C2H12Tl2N2 [P21/c]; HSE06+D3(BJ) (remark: doubtful: it includes the strain energy of another functional's geometry); formation enthalpy 0.10 eV atom⁻¹
orthorhombic cesium silver hafnium selenide (Cs2Ag2HfSe4) [C222]; r²SCAN; formation enthalpy -1.17 eV atom⁻¹
tetragonal hafnium zirconium niobium sulfide (HfZr2NbS8) [I4/mmm]; AM05 (remark: doubtful: it includes the strain energy of another functional's geometry); formation enthalpy -1.13 eV atom⁻¹
hexagonal tantalum rhenium germanide (TaReGe) [P-62m]; PET-OMat-S (machine-learned potential); formation enthalpy -0.14 eV atom⁻¹
trigonal barium hafnium palladium antimonide (BaHfPd2Sb2) [P-3m1]; WC (remark: doubtful: it includes the strain energy of another functional's geometry); formation enthalpy -0.86 eV atom⁻¹
MnCu5Sb [P4/mmm]; HSE (remark: doubtful: it includes the strain energy of another functional's geometry); formation enthalpy 0.10 eV atom⁻¹
hexagonal VCu3 intermetallic [P6_3/mmc]; OFR2 (remark: not the ground state; doubtful: it includes the strain energy of another functional's geometry); formation enthalpy 0.19 eV atom⁻¹
rhombohedral RuCuZn2 intermetallic [R-3m]; r²SCAN; formation enthalpy 0.01 eV atom⁻¹